Computed values

Q: What does HSE give for Ta₂V₃Cr (R-3m)?
A: The lowest zone-center optical phonon frequency (negative if imaginary) is 170.6 cm⁻¹.

Q: What does MACE-MPA-0 (machine-learned potential) give for Ba₃Pd₃Zn₃GaSi₂ (Cm)?
A: The lowest zone-center optical phonon frequency (negative if imaginary) is 44.57 cm⁻¹.

Task: estimate the GGA-PBEsol result for Na₄SrP₂ (R-3m).
Answer: lowest zone-center optical phonon frequency (negative if imaginary) 82.41 cm⁻¹

Q: What does PET-OMat-S (machine-learned potential) give for Mg₂NiAl₃ (P6₃/mmc)?
A: The lowest zone-center optical phonon frequency (negative if imaginary) is 110.8 cm⁻¹.

Task: estimate the GGA-PBEsol result for ordered Mg₀.₅Cd₀.₅Cu (Fm-3m).
Answer: lowest zone-center optical phonon frequency (negative if imaginary) 113.3 cm⁻¹, electron-phonon coupling constant λ 0.295 and electron mean free path (EMFP) at 300 K 18.92 nm

Q: What does Stillinger-Weber (force field) give for Cd₅S₃SeTe (Imm2)?
A: The lowest zone-center optical phonon frequency (negative if imaginary) is 54.11 cm⁻¹.

Q: What does GGA-PBEsol give for CdAl₄Sb₄Te (R3m)?
A: The lowest zone-center optical phonon frequency (negative if imaginary) is 27.98 cm⁻¹.

Task: estimate the MACE-MPA-0 (machine-learned potential) result for Si4Ge3Sn (P3m1).
Answer: lowest zone-center optical phonon frequency (negative if imaginary) 56.79 cm⁻¹

Task: estimate the GGA-PBEsol result for BeZn4S3Te2 (R3m) (+2% biaxial strain in the (10-10) plane, other dimensions held).
Answer: lowest zone-center optical phonon frequency (negative if imaginary) 35.19 cm⁻¹

Q: What does GGA-PBEsol give for HfSn₃S₈ (R-3m)?
A: The lowest zone-center optical phonon frequency (negative if imaginary) is 29.82 cm⁻¹, the κl,avg (300 K) is 2.500 W m⁻¹ K⁻¹, the lattice thermal conductivity κ⊥ (normal to c) at 300 K is 2.340 W m⁻¹ K⁻¹, the κph ∥ c at 300 K is 2.819 W m⁻¹ K⁻¹ and the orientation-averaged phonon thermal conductivity at 300 K for isotopically pure material is 2.522 W m⁻¹ K⁻¹.

Q: What does PET-OMat-S (machine-learned potential) give for NaNO2 (Imm2)?
A: The lowest zone-center optical phonon frequency (negative if imaginary) is 121.5 cm⁻¹.

Q: What does GGA-PBEsol give for V₂MoN₃ (R32)?
A: The lowest zone-center optical phonon frequency (negative if imaginary) is 323.4 cm⁻¹.

Q: What does GGA-PBEsol give for PbSnO3 (R-3c)?
A: The lowest zone-center optical phonon frequency (negative if imaginary) is -71.09 cm⁻¹, the mean clamped-ion dielectric constant is 6.332, the direction-averaged n(0) is 2.516 and the optical anisotropy Δn (ne − no) is -0.042.

Q: What does r²SCAN give for Ba2OsBiO6 (R-3) (remark: not the ground state)?
A: The lowest zone-center optical phonon frequency (negative if imaginary) is 38.53 cm⁻¹.

Task: estimate the GGA-PBEsol result for BaSr₃H₄As₄ (Imm2).
Answer: lowest zone-center optical phonon frequency (negative if imaginary) -399.1 cm⁻¹

Task: estimate the GGA-PBEsol result for MgZn2S2Te (Imm2) (-2.4% uniaxial strain along [100]).
Answer: lowest zone-center optical phonon frequency (negative if imaginary) 51.73 cm⁻¹, κl,avg (300 K) 8.100 W m⁻¹ K⁻¹ and orientation-averaged phonon thermal conductivity at 300 K for isotopically pure material 8.408 W m⁻¹ K⁻¹

Task: estimate the PET-OMat-S (machine-learned potential) result for Ti₄MoWAl₆ (C2/m) (uniaxial [010] strain of +1.6%, laterally clamped).
Answer: lowest zone-center optical phonon frequency (negative if imaginary) 108.2 cm⁻¹

Task: estimate the GGA-PBEsol result for LaPtP (I4₁md).
Answer: lowest zone-center optical phonon frequency (negative if imaginary) 73.28 cm⁻¹, phonon-limited basal-plane resistivity at 300 K 69.73 micro-ohm cm, c-axis electron-phonon resistivity at 300 K 157.5 micro-ohm cm, electron-phonon coupling constant λ 0.494 and electron mean free path (EMFP) at 300 K 3.198 nm

Task: estimate the r²SCAN result for NbRhSb (F-43m).
Answer: lowest zone-center optical phonon frequency (negative if imaginary) 166.6 cm⁻¹, average linear thermal expansion coefficient at 300 K 8.757 ppm/K and thermodynamic Grüneisen parameter γth at 300 K 2.105

Task: estimate the rev-vdW-DF2 result for HfSnSSe₃ (P3m1).
Answer: lowest zone-center optical phonon frequency (negative if imaginary) 21.76 cm⁻¹

Task: estimate the PET-OMAD-S+D3(BJ) (machine-learned potential) result for CsRbCaH₄ (I4mm).
Answer: lowest zone-center optical phonon frequency (negative if imaginary) 64.18 cm⁻¹

Q: What does PET-OMat-S (machine-learned potential) give for WCuPtNi (I-4m2)?
A: The lowest zone-center optical phonon frequency (negative if imaginary) is 128.6 cm⁻¹.

Task: estimate the r²SCAN result for Ga3AlP3N (Amm2).
Answer: lowest zone-center optical phonon frequency (negative if imaginary) 83.29 cm⁻¹

Q: What does r²SCAN+rVV10 give for RuC₄O₄ (Ibam)?
A: The lowest zone-center optical phonon frequency (negative if imaginary) is 44.05 cm⁻¹.

Task: estimate the r²SCAN+D3(BJ) result for Hf2TiS4Se2 (P3m1) (on the lattice of Hf2SnS4Se2).
Answer: lowest zone-center optical phonon frequency (negative if imaginary) 15.90 cm⁻¹

Q: What does GGA-PBEsol give for Ti3MoAl2 (P4/mmm)?
A: The lowest zone-center optical phonon frequency (negative if imaginary) is 131.9 cm⁻¹.

Q: What does HSE give for GaAsSSe₃ (P1)?
A: The lowest zone-center optical phonon frequency (negative if imaginary) is 49.04 cm⁻¹.

Q: What does PET-MAD-S 1.6 (machine-learned potential) give for Y₃Sc₂GaN₆ (P4/mmm)?
A: The lowest zone-center optical phonon frequency (negative if imaginary) is -236.3 cm⁻¹.

Task: estimate the r²SCAN result for In2Al3N4As (R3m).
Answer: lowest zone-center optical phonon frequency (negative if imaginary) 17.04 cm⁻¹

Task: estimate the GGA-PBEsol result for Mg₂CdZnTe₄ (Cm) (uniaxial [010] strain of +1.5%, laterally clamped).
Answer: lowest zone-center optical phonon frequency (negative if imaginary) 34.02 cm⁻¹, mean clamped-ion dielectric constant 7.024 and direction-averaged n(0) 2.650

Q: What does GGA-PBEsol give for WMoRu4Rh2 (Amm2)?
A: The lowest zone-center optical phonon frequency (negative if imaginary) is 118.7 cm⁻¹, the electron-phonon coupling constant λ is 0.315 and the electron mean free path (EMFP) at 300 K is 9.458 nm.

Task: estimate the GGA-PBEsol result for SrCaO2 (P4/mmm) (at 6 GPa).
Answer: lowest zone-center optical phonon frequency (negative if imaginary) 151.8 cm⁻¹, κl,avg (300 K) 11.76 W m⁻¹ K⁻¹, lattice thermal conductivity κ⊥ (normal to c) at 300 K 12.30 W m⁻¹ K⁻¹, κph ∥ c at 300 K 10.68 W m⁻¹ K⁻¹ and orientation-averaged phonon thermal conductivity at 300 K for isotopically pure material 11.88 W m⁻¹ K⁻¹